DFT results

aluminum arsenide (at the r²SCAN equilibrium geometry) was studied in G0W0 from HSE06, where its calculated energy band gap equals 2.58 eV. In experiments on it, the band gap is 2.15 eV (300 K).